Calculated properties

| formula | space group | method | result | experimental value |
|---|---|---|---|---|
| FrGeAt3 | R3m, rhombohedral | r2SCAN shifted to the HSE06 gap with spin–orbit coupling | refractive index at 589 nm (E ⊥ c) 2.94; refractive index nc at 589 nm 2.74 | - |
| Na3Y2BiSe6 | C2/m | r2SCAN shifted to the HSE06 gap with spin–orbit coupling | refractive index n for 589 nm light polarised normal to (001) 2.73; refractive index along the b axis at 589 nm 2.99; refractive index at 589 nm for light polarized along a 2.99 | - |
| Tl3La2UTe6 | C2/m, monoclinic | r2SCAN+rVV10 shifted to the HSE06 gap | principal refractive index at 589 nm (41° from b) 2.89; index of refraction at 589 nm along a principal axis tilted 41° from a 2.94; refractive index n for 589 nm light polarised normal to (001) 3.18 | - |
| CsRb3Ag2As2 | Pm, monoclinic | r2SCAN+rVV10 shifted to the HSE06 gap | refractive index at 589 nm at 35° to the c axis 2.68; index of refraction at 589 nm along a principal axis tilted 51° from a 3.34; refractive index along the b axis at 589 nm 3.54 | - |
| K2ZnPu3O12 | P-1, triclinic | r2SCAN shifted to the HSE06 gap | principal refractive index at 589 nm (32° from b) 2.16; refractive index at 589 nm at 51° to the c axis 2.21; index of refraction at 589 nm along a principal axis tilted 47° from a 2.36 | - |
| ZrI2Cl | Amm2, orthorhombic | r2SCAN+rVV10 shifted to the HSE06 gap | refractive index at 589 nm for light polarized along a 0.76; refractive index along the b axis at 589 nm 2.19; refractive index nc at 589 nm 2.28 | - |
| Ba3Al2Bi4 | C2/c, monoclinic | r2SCAN shifted to the HSE06 gap with spin–orbit coupling | refractive index nc at 589 nm 3.72; refractive index along a* (λ = 589 nm) 3.67; refractive index along the b axis at 589 nm 3.91 | - |
| Rb2Ni3F8 | C2/m, monoclinic | r2SCAN+U shifted to the HSE06 gap | index of refraction at 589 nm approximately perpendicular to the bc-plane 1.46; refractive index at 589 nm at 3° to the c axis 1.47; refractive index along the b axis at 589 nm 1.47 | - |
| Rb2Mg2TeO6 | C2/m | r2SCAN shifted to the HSE06 gap | refractive index at 589 nm nearly normal to the ab plane 1.71; index of refraction at 589 nm along a principal axis tilted 4° from a 1.73; refractive index along the b axis at 589 nm 1.73 | - |
| PbTiO3 | P21/m, monoclinic | r2SCAN shifted to the HSE06 gap | refractive index at 589 nm nearly normal to the ab plane 2.24; refractive index along the b axis at 589 nm 2.26; index of refraction at 589 nm along a principal axis tilted 7° from a 2.37 | PbTiO3 (P4mm): refractive index = 2.6676 (at 632.8 nm, in the basal plane, 298 K) |
| MgFe3Cr8O16 | P-4m2 | r2SCAN+U shifted to the HSE06 gap | refractive index at 589 nm (E ⊥ c) 2.26; refractive index nc at 589 nm 2.18 | - |
| Na2PdBr6 | P21/c | r2SCAN+rVV10 shifted to the HSE06 gap | index of refraction at 589 nm along a principal axis tilted 47° from a 3.97; refractive index along the b axis at 589 nm 4.08; refractive index at 589 nm at 13° to the c axis 4.24 | - |
| KGa2UCl8 | P2/m, monoclinic | r2SCAN+rVV10 shifted to the HSE06 gap | refractive index along the b axis at 589 nm 1.50; refractive index at 589 nm at 36° to the c axis 1.52; index of refraction at 589 nm along a principal axis tilted 30° from a 1.84 | - |
| CaPbTeO6 | P312, trigonal | r2SCAN shifted to the HSE06 gap | refractive index at 589 nm (E ⊥ c) 2.01; refractive index nc at 589 nm 1.90 | - |
| K6CuSi2O8 | P-1, triclinic | r2SCAN shifted to the HSE06 gap | index of refraction at 589 nm along a principal axis tilted 40° from a 1.55; refractive index at 589 nm at 48° to the c axis 1.57; refractive index at 589 nm at 46° to the c axis 1.63 | - |
| Li2CaZrSe4 | P2/m, monoclinic | r2SCAN shifted to the HSE06 gap | index of refraction at 589 nm along a principal axis tilted 49° from a 2.79; refractive index along the b axis at 589 nm 2.94; refractive index at 589 nm at 30° to the c axis 3.15 | - |
| Li2VO2F2 | Cm | r2SCAN+U shifted to the HSE06 gap | refractive index at 589 nm nearly normal to the ab plane 1.82; index of refraction at 589 nm along a principal axis tilted 9° from a 1.99; refractive index along the b axis at 589 nm 1.99 | - |
| C10H16Cl2N4 | C2/c, monoclinic | r2SCAN+rVV10 shifted to the HSE06 gap | refractive index along the b axis at 589 nm 1.65; index of refraction at 589 nm along a principal axis tilted 10° from a 1.67; refractive index at 589 nm nearly normal to the ab plane 1.78 | - |
| Mn(SCN)2 | C2/m | r2SCAN+rVV10 shifted to the HSE06 gap | refractive index at 589 nm nearly normal to the ab plane 1.78; refractive index along the b axis at 589 nm 1.80; index of refraction at 589 nm along a principal axis tilted 9° from a 2.58 | - |
| NaIn5Br6 | C2/m, monoclinic | r2SCAN+rVV10 shifted to the HSE06 gap | index of refraction at 589 nm along a principal axis tilted 34° from a 2.77; refractive index at 589 nm at 22° to the c axis 2.83; refractive index along the b axis at 589 nm 3.48 | - |
| CaRh3O6 | P21/m | r2SCAN shifted to the HSE06 gap | refractive index at 589 nm for light polarized along a 2.98; refractive index n for 589 nm light polarised normal to (001) 3.05; refractive index along the b axis at 589 nm 3.50 | - |
| Pr3BiO7 | Cmcm, orthorhombic | r2SCAN shifted to the HSE06 gap | refractive index at 589 nm for light polarized along a 2.17; refractive index along the b axis at 589 nm 2.16; refractive index nc at 589 nm 2.14 | - |
| Cd(OH)2 | P-3m1, trigonal | r2SCAN+rVV10 shifted to the HSE06 gap | refractive index at 589 nm (E ⊥ c) 1.82; refractive index nc at 589 nm 1.71 | refractive index = 1.802 (at 589 nm, in the basal plane), refractive index = 1.7 (at 589 nm, along c) |
| La(NO3)3 | P21/c, monoclinic | r2SCAN+rVV10 shifted to the HSE06 gap | refractive index along the b axis at 589 nm 1.65; index of refraction at 589 nm along a principal axis tilted 36° from a 1.66; refractive index at 589 nm at 40° to the c axis 1.77 | La(NO3)3 (phase not stated): refractive index = 1.598 (at 589 nm) |